[ωB97X-D3(BJ)] gaseous SnCl3(dmae), name: trichloro(2-dimethylaminoethoxo)tin: distance from the Sn centre to the nearest ligand Cl atom = 2.316 angstrom, maximum centre-to-ligand Sn–Cl distance = 2.327 angstrom, distance between the tin and oxygen atoms = 1.964 angstrom, distance between the tin and nitrogen atoms = 2.352 angstrom, smallest ∠(Cl–Sn–Cl) = 96 °, largest chlorine–tin–chlorine bond angle = 111 °
[DD-r2SCAN] beta-Si₃N₄ in P6₃/m, Al-for-Si substitution (AlSi), lowest-energy structure taken separately for each charge (remark: not checked against measurements): transition level ε(0/-1) measured from the VBM = 1.14 eV, ∂(ε(0/-1) − E_VBM)/∂P = -2 meV/GPa, pressure coefficient of EC − ε(0/-1) = 16 meV/GPa
[r2SCAN+rVV10] LiF(100), reaction Li(CH3CN)* + F* → Li vacancy + LiF(CH3CN)(g) at a top Li atom (originally bonded to 5 F), 1.18 nm² cell (remark: not checked against measurements): E_des(etch product) = 3.70 eV
[PBEsol ΔSCF on r2SCAN+rVV10 geometries] hydroxylated (1̄11) face of monoclinic-phase HfO₂ bearing 2.3 terminal and 2.3 bridging OH groups per square nanometer, Cl atom (bonded to Mo, and to Hf of the surface) of intact adsorbed MoO2Cl2, surface coverage 0.76 nm⁻² (remark: not checked against measurements): Cl 2p3/2 binding energy minus that of Cl bonded to Mo in gaseous MoO₂Cl₂ = -2.82 eV
[r2SCAN] Si₃Ge (space group P-4m2) in which Sb replaces 2.08% of the Si atoms (7.5×10²⁰ cm⁻³), ordered alloy, periodic array of neutral dopants, site beside 2 Si and 2 Ge, at the undoped r2SCAN lattice, site symmetry mm2 (remark: the same calculation in HSE06 missed its lab check; another form is close in energy, and other methods may prefer it): change in the electron optical mass on including SOC (rigid bands of the undoped host filled with as many electrons) = 0.0 %
[PBE0-D3(BJ)] gas-phase reaction Rh(C5Me5)(chd) + H2 → RhH(chd) + C5Me5H, chd: 1,3-cyclohexadiene (remark: not checked against measurements): reaction enthalpy at 298 K = 242.0 kJ mol⁻¹, entropy of reaction at 298 K and 1 bar = 80 J/(mol K)
[r2SCAN] amorphous In2O3, O atom (bonded to 4 In; 3.68 Å from the defect) at interstitial H (charge +1; as a hydroxyl; nearest metals In at 2.9 Å, In at 2.9 Å, In at 2.9 Å, In at 3.1 Å and In at 3.1 Å) (remark: such values missed their lab check; a learned potential made the glass): ¹⁷O NMR quadrupolar coupling parameter C_Q = -2.87 MHz, quadrupole asymmetry parameter η = 0.47
[r2SCAN + T-matrix and Boltzmann transport] wurtzite AlN, Er-for-Al substitution (ErAl), defect conc. 1E20/cm³, charge 0 (remark: this method missed its lab check): average defect scattering rate of 2 THz phonons from mass contrast alone = 5.3 ns⁻¹, average defect scattering rate of 3 THz phonons from mass contrast alone = 76 ns⁻¹, average defect scattering rate of 4 THz phonons from mass contrast alone = 540 ns⁻¹, average defect scattering rate of 6 THz phonons from mass contrast alone = 97 ns⁻¹, average defect scattering rate of 8 THz phonons from mass contrast alone = 57 ns⁻¹, average defect scattering rate of 12 THz phonons from mass contrast alone = 75 ns⁻¹
[PBEsol ΔSCF on r2SCAN+rVV10 geometries] dried amorphous SiO2, with strained, exposed Si and 1.4 free OH per nm², O atom (bonded to H and C; donating an H bond to O) of intact adsorbed acetic acid, coverage 0.69 per nm² (remark: not checked against measurements; one small patch, and a learned potential made the glass; the surface is metastable, as it has a lower form; at best metastable, as a reacted form is lower): ΔEB(O 1s) referenced to gas-phase AcOH (O bonded to H and C) = 0.13 eV
[RPBE//rev-vdW-DF2] Al(CH₃)₃ on Ru(101̄1) (remark: the same calculation in rev-vdW-DF2 missed its lab check; some starts fell apart, so it may be short-lived): chemisorption or physisorption energy (negative if bound) = -1.08 eV, formation energy relative to Al(s), CH₄(g) and H₂(g) = 1.03 eV
[r2SCAN+rVV10] monoclinic ZrO₂, space group P21/c, with Ti substituted on 9.38% of the cation sublattice, relaxed lattice parameters and positions (zero stress), one Zr₂₉Ti₃O₆₄ SQS, no configurational averaging: lattice parameter β of the monoclinic cell = 99.2 °, cell volume normalised by the number of cation sites = 34.57 Å3
[B2GP-PLYP-D3(BJ)//ωB97X-D3(BJ)] gas-phase negative ion formation via e⁻ + ZrF(OH)₃ → Zr(OH)₃⁻ + F (remark: not checked against measurements): thermodynamic threshold (T = 0 K) = 6.40 eV